| Compound | Symmetry | Case | Functional | Remark | Result |
|---|---|---|---|---|---|
| 21R-silicon carbide | - | (11-20) biaxial strain, ε = +0.5% | PET-OMAD-S+D3(BJ) (machine-learned potential) | - | energy difference ΔE with respect to the unstrained lattice 0.844 meV per atom; mean in-plane stress σ_∥ (positive = tensile) 2.640 GPa |
| Nb5O12 | C2 | (100) biaxial strain, ε = +1.6% | MACE-MPA-0 (machine-learned potential) | doubtful: it relaxed to a cell whose proportions differ from the given one's by over 8% | energy difference ΔE with respect to the unstrained lattice 1.718 meV per atom; mean in-plane stress σ_∥ (positive = tensile) 1.001 GPa |
| ordered In0.5Ga0.5Se | R3m | (0001) biaxial strain, ε = +1% | PET-MAD-S 1.6+D3(BJ) (machine-learned potential) | - | energy difference ΔE with respect to the unstrained lattice 1.699 meV per atom; mean in-plane stress σ_∥ (positive = tensile) 0.956 GPa |
| YGaAl2N4 | P-42m | +1.8% shear, axes [110] and [001] | PET-MAD-S 1.6 (machine-learned potential) | - | energy difference ΔE with respect to the unstrained lattice 1.250 meV per atom; τ_shear 1.727 GPa |
| Ga6SbBi5 | Pmm2 | +0.8% strain applied along the [100] axis | MACE-MPA-0 (machine-learned potential) | - | energy difference ΔE with respect to the unstrained lattice 0.356 meV per atom; σ (uniaxial, tension positive) 0.431 GPa |
| Ba3BPO3 | P63/mmc | +2% (0001) biaxial strain, out-of-plane dimension fixed | PET-MAD-S 1.6+D3(BJ) (machine-learned potential) | - | energy difference ΔE with respect to the unstrained lattice 8.101 meV per atom; mean in-plane stress σ_∥ (positive = tensile) 2.809 GPa |
| CuAu-ordered GaAlAs2 | P-4m2 | -1% uniaxial strain along [001] | GFN1-xTB (tight binding) | - | energy difference ΔE with respect to the unstrained lattice 0.367 meV per atom; σ (uniaxial, tension positive) -0.512 GPa |
| Hf3NbO8 | Amm2 | -1% strain applied along the [010] axis | PET-OMat-S (machine-learned potential) | - | energy difference ΔE with respect to the unstrained lattice 0.778 meV per atom; σ (uniaxial, tension positive) -2.237 GPa |
| sodium ferrite (NaFeO2) | C2/m | (100) biaxial strain, ε = +2.4% | SevenNet-l3i5 (machine-learned potential) | - | energy difference ΔE with respect to the unstrained lattice 7.617 meV per atom; mean in-plane stress σ_∥ (positive = tensile) 4.437 GPa |
| CoPb2TeO6 | Fm-3m | +3% (001) biaxial strain, out-of-plane dimension fixed | GGA-PBE | not the ground state; doubtful | energy difference ΔE with respect to the unstrained lattice 15.14 meV per atom |
| ordered Ge0.25Si0.75 | P3m1 | (0001) biaxial strain, ε = -2.4% | Tersoff (force field) | - | energy difference ΔE with respect to the unstrained lattice 15.90 meV per atom; mean in-plane stress σ_∥ (positive = tensile) -5.272 GPa |
| HgBa2Ca2Cu3O8 | P4/mmm | -0.5% biaxial strain in the (001) plane | PET-OMAD-S (machine-learned potential) | - | energy difference ΔE with respect to the unstrained lattice 0.638 meV per atom; mean in-plane stress σ_∥ (positive = tensile) -1.415 GPa |
| ordered Ta0.75Nb0.25C | C2/m | +1.6% strain applied along the [010] axis | PET-OMat-S (machine-learned potential) | - | energy difference ΔE with respect to the unstrained lattice 3.664 meV per atom; σ (uniaxial, tension positive) 6.337 GPa |
| ordered K0.5Na0.5AlTe2 | I422 | -1.5% strain applied along the [001] axis | PET-OMAD-S (machine-learned potential) | - | energy difference ΔE with respect to the unstrained lattice 1.299 meV per atom; σ (uniaxial, tension positive) -0.955 GPa |
| ordered CdS0.25Se0.25Te0.5 | Pm | (001) biaxial strain, ε = +2.4% | Stillinger-Weber (force field) | - | energy difference ΔE with respect to the unstrained lattice 9.657 meV per atom; mean in-plane stress σ_∥ (positive = tensile) 2.111 GPa |
| GeSi2 | P-3m1 | (0001) biaxial strain, ε = -3.6% | PET-MAD-S 1.6 (machine-learned potential) | - | energy difference ΔE with respect to the unstrained lattice 34.29 meV per atom; mean in-plane stress σ_∥ (positive = tensile) -7.714 GPa |
| Sn2GeSiO8 | Pmmm | +0.8% uniaxial strain along [100] | MACE-MPA-0 (machine-learned potential) | - | energy difference ΔE with respect to the unstrained lattice 0.633 meV per atom; σ (uniaxial, tension positive) 2.326 GPa |
| Mo2PtAg | Pmm2 | +2% strain applied along the [001] axis | PET-OMAD-S (machine-learned potential) | - | energy difference ΔE with respect to the unstrained lattice 5.426 meV per atom; σ (uniaxial, tension positive) 5.669 GPa |
| ordered Ta0.5Nb0.5VN2 | Pm | -1.5% strain applied along the [100] axis | PET-OMat-S (machine-learned potential) | - | energy difference ΔE with respect to the unstrained lattice 4.059 meV per atom; σ (uniaxial, tension positive) -8.682 GPa |
| rutile titanium dioxide | P42/mnm | (001) biaxial strain, ε = -0.75% | SevenNet-l3i5 (machine-learned potential) | - | energy difference ΔE with respect to the unstrained lattice 1.214 meV per atom; mean in-plane stress σ_∥ (positive = tensile) -2.445 GPa |
| In4Al2P3Sb3 | P3m1 | +2.25% strain applied along the [0001] axis | GGA-PBEsol | - | energy difference ΔE with respect to the unstrained lattice 4.028 meV per atom; σ (uniaxial, tension positive) 2.067 GPa |
| Ba2TiSnO6 | P4/mmm | -1.2% biaxial strain in the (001) plane | PET-MAD-S 1.6 (machine-learned potential) | - | energy difference ΔE with respect to the unstrained lattice 4.121 meV per atom; mean in-plane stress σ_∥ (positive = tensile) -4.158 GPa |
| orthorhombic lithium thioindate | - | +0.75% shear, axes [100] and [010] | PBE+D3(BJ) | - | energy difference ΔE with respect to the unstrained lattice 0.062 meV per atom; τ_shear 0.119 GPa |
| Pb3CdSeTe3 | Amm2 | +2.4% shear, axes [010] and [100] | PET-MAD-S 1.6 (machine-learned potential) | - | energy difference ΔE with respect to the unstrained lattice 0.657 meV per atom; τ_shear 0.267 GPa |
| trigonal lithium hexafluorozirconate | - | (0001) biaxial strain, ε = +1% | CHGNet 0.3.0 (machine-learned potential) | - | energy difference ΔE with respect to the unstrained lattice 0.578 meV per atom; mean in-plane stress σ_∥ (positive = tensile) 0.741 GPa |
| Ca2TiPtO6 | C2/m | (010) biaxial strain, ε = -0.5% | MACE-MPA-0+D3(BJ) (machine-learned potential) | - | energy difference ΔE with respect to the unstrained lattice 0.676 meV per atom; mean in-plane stress σ_∥ (positive = tensile) -1.937 GPa |
| SiPBr | Ima2 | uniaxial [001] strain of +3%, laterally clamped | PBE+D3(BJ) | - | energy difference ΔE with respect to the unstrained lattice 1.312 meV per atom; σ (uniaxial, tension positive) 0.552 GPa |
| hafnium silicate (HfSiO4) | I41/amd | +3.6% strain applied along the [100] axis | PET-MAD-S 1.6 (machine-learned potential) | - | energy difference ΔE with respect to the unstrained lattice 15.31 meV per atom; σ (uniaxial, tension positive) 12.00 GPa |
| In2SbAs | P-4m2 | +3% biaxial strain in the (001) plane, other dimensions held | GGA-PBE | - | energy difference ΔE with respect to the unstrained lattice 15.66 meV per atom; mean in-plane stress σ_∥ (positive = tensile) 2.389 GPa |
| magnesium germanium nitride (MgGeN2) | P3m1 | (0001) biaxial strain, ε = +3% | GGA-PBEsol | - | energy difference ΔE with respect to the unstrained lattice 19.17 meV per atom; mean in-plane stress σ_∥ (positive = tensile) 8.216 GPa |
| InAl2As3 | P3m1 | -3% biaxial strain in the (0001) plane, other dimensions held | r2SCAN meta-GGA | - | energy difference ΔE with respect to the unstrained lattice 25.36 meV per atom; mean in-plane stress σ_∥ (positive = tensile) -5.840 GPa |
| GeSi2O6 | C222 | +3% uniaxial strain along [010], other dimensions held | rigid-ion Morse (force field) | - | energy difference ΔE with respect to the unstrained lattice 7.469 meV per atom; σ (uniaxial, tension positive) 5.356 GPa |